amorphous indium gallium zinc oxide with an atomic ratio of In:Ga:Zn = 10:1:1, In atom (bonded to 5 O; to 6 O without the defect; 2.80 Å from the defect) at interstitial H (charge +1; as a hydroxyl; nearest metals Zn at 2.5 Å, In at 2.8 Å, In at 2.9 Å, In at 2.9 Å and In at 3.0 Å) | r2SCAN (remark: such values missed their lab check, which had only other elements; a learned potential made the glass) | quadrupole coupling constant C_Q of ¹¹⁵In 260 MHz | electric-field-gradient (EFG) asymmetry η 0.71
ordered Ga0.875Al0.125As (F-43m, cubic), Au atom occupying an Al lattice site, an ordered alloy | HSE06 (remark: may be too deep) | luminescence band width at 300 K for capture of a hole by the defect with charge -2 0.19 eV
ZrN (zirconium nitride) (Fm-3m, cubic), in biaxial tension in (110), equal strains in the plane, free along its normal | PBEsol (remark: past the first instability in r2SCAN) | average in-plane true stress at 10% biaxial strain 37.3 GPa | average in-plane true stress at 12% biaxial strain 41.6 GPa | average in-plane true stress at 14% biaxial strain 45.1 GPa | average in-plane true stress at 16% biaxial strain 47.8 GPa | average in-plane true stress at 18% biaxial strain 49.7 GPa | average in-plane true stress at 20% biaxial strain 51.0 GPa
amorphous HfO2 surface with 6.7 OH groups per nm², band of the bend of OH bonded to two Hf (the highest in wavenumber of 5 such; one mode per cell) at the reacting site before the step O-H* + MoO2Cl2 → O-MoO2Cl* + HCl, 1.2 nm² cell | r²SCAN+rVV10 (remark: such values missed their lab check in r2SCAN+rVV10; one small patch, and a learned potential made the glass) | harmonic wavenumber 929 cm⁻¹ | harmonic wavenumber after deuteration (H → D) 691 cm⁻¹
Ni3Si (trinickel silicide) (Pm-3m, cubic), Os atom occupying a Si lattice site | r2SCAN (remark: not checked against measurements) | dissolution energy of Os with elemental bulk Os and Si as reference states 3.14 eV
clean GaSb (110) facet, reaction Ga(CH3)3(g) → Ga(CH3)2* + CH3* (dissociative adsorption; Ga(CH3)2 goes to the Sb atom and CH3 to the Ga atom) at two bonded surface atoms (bare Ga and bare Sb), 1.58 nm² cell | r²SCAN+rVV10 (remark: not checked against measurements) | E_ads before reaction (negative = bound) -0.88 eV | ΔE_rxn from the separated reactants to the product -1.23 eV
ZrSi2 (zirconium disilicide) (Cmcm, orthorhombic), Na diffusion by exchange with a vacancy, on Si's site, paired with a vacancy of Si, axes c < a < b | optB86b-vdW on r²SCAN geometries (remark: the same calculation in r2SCAN missed its lab check) | diffusion activation energy at constant vacancy concentration 1.11 eV
α-cristobalite SiO2(101) with 4.9 single silanols per nm², C atom (in a molecule with no bond to the surface; bonded to O and Co; one of 6 alike) of intact adsorbed dicobalt hexacarbonyl tert-butylacetylene, coverage 0.61 per nm² | r²SCAN on r²SCAN+rVV10 geometries (remark: less sure, as electrons probably drifted into a level that the hole pulls down) | net Bader charge of the core-ionized carbon atom, core-hole charge included 0.47 e | increase in the adsorbate's Bader electron population with the core hole (an overestimate of the charge transfer) 0.04
inward diffusion of S at the ferromagnetic Ni(100) surface, 1.8 S atoms/nm², from its most stable site on the surface to that 2.15 to 4.3 Å deep | rev-vdW-DF2 + harmonic transition-state theory (remark: not checked against measurements; rough, as the saddle is mainly a motion of other atoms; the saddle leads to a state with a displaced host atom) | log₁₀ k (T = 200 °C, k in s⁻¹) -30.7 | log₁₀ k (T = 300 °C, k in s⁻¹) -23.1 | log₁₀ k (T = 400 °C, k in s⁻¹) -17.8
gaseous As(iPr)3, name: triisopropylarsine | binary-encounter-Bethe (BEB) theory on Hartree-Fock orbitals with an ωB97M-V threshold (remark: not checked against measurements) | electron-impact TICS at 8 eV 0.0147 Å² | electron-impact TICS at 10 eV 0.627 Å² | electron-impact TICS at 12 eV 1.57 Å² | electron-impact TICS at 15 eV 3.87 Å² | electron-impact TICS at 20 eV 10.1 Å² | electron-impact TICS at 30 eV 19.3 Å²
reaction SiH2I2* → SiHI2* + H* on Si-terminated tetragonal MoSi2(112) precovered with 3.6 (Cp) per nm², 1.65 nm² cell | rev-vdW-DF2 (remark: this method missed its lab check on clean surfaces' barriers; the layer rearranges into a higher form than its reference, and a lower one may exist; the search may have missed a lower arrangement of the layer; the barrier may be too low, as DFT didn't follow the whole path) | activation energy (E_a) relative to the adsorbed reactant state 1.32 eV | activation energy of the reverse reaction from the separately adsorbed products 1.16 eV | transition-state energy referenced to the vapor-phase reactant 0.91 eV
GaAl3P4 (P-43m), interstitial Pd, an ordered alloy | DD-RSH-CAM | Pd–Al nearest-neighbour bond length for charge +1 2.51 angstrom | Pd–P nearest-neighbour bond length for charge 0 2.47 angstrom
HfSiO4 (hafnium silicate) (I41/amd, tetragonal), Cd atom occupying a Hf lattice site, with the pure elements as reservoirs | rev-vdW-DF2 with HSE06 band edges (remark: not checked against measurements) | midgap formation energy 7.85 eV | most stable charge state with the Fermi level at midgap -2 e
non-crystalline Ga-Zn oxide of metal composition Ga:Zn = 1:5, O atom (neighbours Zn at 1.92 Å (which has 4 O), Zn at 1.94 Å (4 O), Zn at 1.99 Å (4 O), Zn at 2.03 Å (4 O)), defect-free, quenched sample 6 | HSE06 ΔSCF on r²SCAN geometries (remark: not checked against measurements; a learned potential made the glass) | O 1s core-level binding energy shift relative to the O average in the defect-free film 0.40 eV
amorphous indium gallium zinc oxide with an atomic ratio of In:Ga:Zn = 3:1:1, O atom (bonded to 2 In and 2 Zn; 3.27 Å from the defect) at an O vacancy with one H 3.6 Å away (charge -1; as H on metal; the missing O was bonded to 2 In and 1 Zn; the metals nearest to the vacant site are In at 1.6 Å, In at 2.1 Å, In at 2.2 Å, Zn at 2.6 Å and Zn at 3.1 Å) | r2SCAN (remark: not checked against measurements; a learned potential made the glass; it may ionize in a larger cell; metals trap two of the electrons, and in HSE06 such forms are almost never as stable as charge +1; without the cell's charged background, about 0.2 eV higher per unit of positive charge; with the core hole its sign may differ) | initial-state O 1s core-level shift (CLS) from the mean O binding energy in the defect-free film -0.23 eV | initial-state contribution to the O 1s binding energy shift, referenced to the same atom with no defect present -0.09 eV
the aqueous cleavage of the Zr-O bond of Zr(OH)3-OZr(OH)3 (a cluster model of ZrO2) by H3PO4, no further explicit waters, etchant at 1 mol/L, a path on which the metal first binds the new group | ωB97M-V/C-PCM//B3LYP-D4 (remark: this method missed its lab check; in ωB97M-V/SMD it lies below a neighboring minimum, so is no barrier from that side; includes the metal's uptake of water; the metal may hold too few waters; forms with a further bridge, which can be much lower, were left out) | Gibbs energy of activation Δ‡G for TS1 measured from the isolated reactants (formation of the Zr-O bond, 25 °C) -14.8 kJ/mol | free energy of the hydrogen-transfer transition state TS2 with respect to the isolated reactants at 25 °C -16.8 kJ/mol